First-principles data

Task: estimate the r²SCAN shifted to the HSE06 gap result for ordered Mg<sub>0.25</sub>Zn<sub>0.75</sub>Se (space group P-43m).
Answer: refractive index at long wavelengths 2.36, electronic permittivity 5.58, refractive index at 589 nm 2.51, onset of direct absorption at 1 per μm 2.66 eV, calculated onset above band gap 0.02 eV and onset of direct absorption at 10 per μm 3.86 eV

Task: estimate the r²SCAN+U+rVV10 shifted to the HSE06 gap result for NaAgMoBr6 (space group P-31c).
Answer: refractive index at long wavelengths 2.35, electronic permittivity 5.54, refractive index at 589 nm 1.88, birefringence at long wavelengths 0.164, birefringence at 589 nm 0.572 and onset of direct absorption at 1 per μm 1.16 eV

Q: What does r²SCAN shifted to the HSE06 gap give for NaTi<sub>2</sub>(PO<sub>4</sub>)<sub>3</sub> (NTP) (space group R-3c)?
A: The refractive index at long wavelengths is 1.81, the electronic permittivity is 3.26, the refractive index at 589 nm is 1.85, the birefringence at long wavelengths is 0.006, the birefringence at 589 nm is 0.005 and the Abbe number is 23.

Q: What does r²SCAN+rVV10 shifted to the HSE06 gap give for the thallium bismuth plutonium selenide Tl<sub>2</sub>BiPuSe<sub>4</sub> (space group P2/m)?
A: The refractive index at long wavelengths is 3.28, the electronic permittivity is 10.8, the refractive index at 589 nm is 4.09, the birefringence at long wavelengths is 0.100, the birefringence at 589 nm is 0.134 and the onset of direct absorption at 1 per μm is 1.63 eV.

Q: What does r²SCAN+rVV10 shifted to the HSE06 gap give for C<sub>3</sub>H<sub>4</sub>F<sub>3</sub>NO (space group P2<sub>1</sub>/c)?
A: The refractive index at long wavelengths is 1.49, the electronic permittivity is 2.22, the refractive index at 589 nm is 1.50, the birefringence at long wavelengths is 0.174, the birefringence at 589 nm is 0.185 and the Abbe number is 63.

Q: What does r²SCAN+U shifted to the HSE06 gap give for the barium manganese platinum oxide Ba<sub>3</sub>Mn<sub>2</sub>PtO<sub>9</sub> (space group R-3m)?
A: The refractive index at long wavelengths is 2.30, the electronic permittivity is 5.29, the refractive index at 589 nm is 2.42, the birefringence at long wavelengths is 0.171, the birefringence at 589 nm is 0.192 and the Abbe number is 13.

Task: estimate the r²SCAN+rVV10 shifted to the HSE06 gap result for Ag2WS4 (space group P-42m).
Answer: refractive index at long wavelengths 2.46, electronic permittivity 6.03, refractive index at 589 nm 2.74, birefringence at long wavelengths 0.074, birefringence at 589 nm 0.032 and onset of direct absorption at 1 per μm 2.27 eV

Q: What does r²SCAN shifted to the HSE06 gap give for Y<sub>2</sub>CS (space group R3m)?
A: The refractive index at long wavelengths is 3.23, the electronic permittivity is 10.4, the refractive index at 589 nm is 3.22, the birefringence at long wavelengths is 0.094, the birefringence at 589 nm is 0.487 and the onset of direct absorption at 1 per μm is 1.07 eV.